Ge4 Hf3 Ti4 Zr1 [Amm2, #38] by SG4 (remark: doubtful: it includes the strain energy of another functional's geometry) → enthalpy of mixing ΔH_mix from the I4/mmm end members HfTiGe and ZrTiGe 0.465 meV/atom
Ge2 Hf1 Ti2 Zr1 [Fmm2, #42] by PET-OMat-S (machine-learned potential) → enthalpy of mixing ΔH_mix from the I4/mmm end members HfTiGe and ZrTiGe 0.409 meV/atom